r2SCAN run on Y15Ag16BiSe32 (yttrium silver bismuth selenide) (#1), (1-11) surface finished: E_surf = 0.5 J m⁻²
r2SCAN run on SrCaO2 (strontium calcium oxide) (#141), (100) surface finished: E_surf = 0.7 J m⁻²
r2SCAN+rVV10 run on Hg7AuIn32Se24 (mercury gold indium selenide) (#1), (1-10) surface finished: E_surf = 0.5 J m⁻²
r2SCAN run on C40 niobium disilicide(21-30) surface (#181) finished: E_surf = 2.2 J m⁻²
r2SCAN run on intermetallic AcIr2Zn4(110) surface (#136) finished: E_surf = 1.2 J m⁻²
r2SCAN run on hcp hafnium metal(11-20) surface finished: E_surf = 2.0 J m⁻²
r2SCAN+rVV10 run on sodium cyanate(02-21) surface (#160) finished: E_surf = 0.4 J m⁻²
r2SCAN run on intermetallic Fe2Rh(021) surface (#63) finished: E_surf = 2.5 J m⁻²
r2SCAN run on MgZnSi2As4(102) surface (#82) finished: E_surf = 0.8 J m⁻²
r2SCAN run on RbPt4Si4 (rubidium platinum silicide) (#87), (310) surface finished: E_surf = 1.0 J m⁻²
r2SCAN run on Zr5Sn3S (P63/mcm), (0001) surface, another cut finished: E_surf = 1.6 J m⁻²
r2SCAN run on intermetallic AgIn(001) surface (#62) finished: E_surf = 0.6 J m⁻²
r2SCAN run on Ca2Mg2P3 (calcium magnesium phosphide) (#12), (111) surface finished: E_surf = 0.7 J m⁻²
r2SCAN run on CaTiF5 (calcium titanium fluoride) (#15), (010) surface finished: E_surf = 0.7 J m⁻²
r2SCAN+rVV10 run on intermetallic Ti3Cd(111) surface (#221) finished: E_surf = 2.0 J m⁻²
r2SCAN run on BeCdGe2As4(121) surface (#82) finished: E_surf = 0.7 J m⁻²
r2SCAN+rVV10 run on CuCrAs2S6(011) surface (#5) (remark: perhaps lowered by a distortion) finished: E_surf = 0.3 J m⁻²
r2SCAN run on intermetallic TcNi2(110) surface (#71), spin-restricted finished: E_surf = 2.4 J m⁻²
r2SCAN run on MnCoAs (manganese cobalt arsenide) (#62), (100) surface finished: E_surf = 1.1 J m⁻²
r2SCAN run on K3SbSeS3(10-11) surface (#161) finished: E_surf = 0.3 J m⁻²
r2SCAN run on Sc2Ir5BeB2 (P4/mbm), (101) surface finished: E_surf = 2.6 J m⁻²
r2SCAN run on Mg2ZnSeS2(110) surface (#36) finished: E_surf = 0.5 J m⁻²
r2SCAN run on ZrTa11Si24 (zirconium tantalum silicide) (#5), (010) surface finished: E_surf = 2.4 J m⁻²
r2SCAN run on Ba3SrRu2O9 (barium strontium ruthenium oxide) (#15), (021) surface (remark: may be polar) finished: E_surf = 1.0 J m⁻²